crystal, case, functional, remark, depth of the incident particle at 1.2 fs [Å], depth of the incident particle at 7.1 fs [Å], depth of the incident particle at 13 fs [Å], depth of the incident particle at 19 fs [Å], depth of the incident particle at 25.2 fs [Å], depth of the incident particle at 31.7 fs [Å]
amorphous SiO2 with 4.1 Si-CH3 per nm², "one impact of a neutral 25 eV Ar atom, incident along the normal, aimed at a point 0.1 Å from the middle of the widest gap between the top atoms, on a line that passes 1.83 Å from O 1.7 Å below the top and 1.53 Å from O 2.5 Å below the top, slab at 0 K, depths below the host's highest atom, negative above it", r²SCAN molecular dynamics, "one trajectory, not a mean; a learned potential made the glass", -1.79, -1.14, -0.50, 0.15, 0.80, 1.43